First-principles data

Within r2SCAN+rVV10, LiNb$_2$OTe$_4$Cl$_{10}$ (P1) is found to have an electrons per atom (filled shells, Te 5p) of 3.7, a band centre from the Fermi level (filled shells, Te 5p) of -3.15 eV, an electrons per atom (filled shells, Cl 3p) of 5.4 and a band centre from the Fermi level (filled shells, Cl 3p) of -3.97 eV. Within r²SCAN, Zr2TiIn3 (Cmmm) is found to have an electrons per atom (filled shells, In 5p) of 2.3 and a band centre from the Fermi level (filled shells, In 5p) of -2.94 eV. CrNi$_{14}$Ge (P4/mmm) was studied in r²SCAN, where its electrons per atom (filled shells, Cr 3d) equals 5.0, its band centre from the Fermi level (filled shells, Cr 3d) equals -2.60 eV, its electrons per atom (filled shells, Ni 3d) equals 8.8, its band centre from the Fermi level (filled shells, Ni 3d) equals -2.31 eV, its electrons per atom (filled shells, Ge 4s) equals 1.5 and its band centre from the Fermi level (filled shells, Ge 4s) equals -10.16 eV. Within r²SCAN, Sc$_4$Ir$_5$Zn (P4/mmm) is found to have an electrons per atom (filled shells, Sc 3d) of 1.9, a band centre from the Fermi level (filled shells, Sc 3d) of -2.72 eV, an electrons per atom (filled shells, Ir 5d) of 8.1, a band centre from the Fermi level (filled shells, Ir 5d) of -2.76 eV, an electrons per atom (filled shells, Zn 3d) of 10 and a band centre from the Fermi level (filled shells, Zn 3d) of -7.10 eV.